Computed values

beta-NiAl
functional: PBEsol
density of electronic states g(E) within roughly 0.2 eV on either side of the Fermi level: 0.414 states/eV per atom
Fermi-surface average of vF: 7.352 10⁵ m/s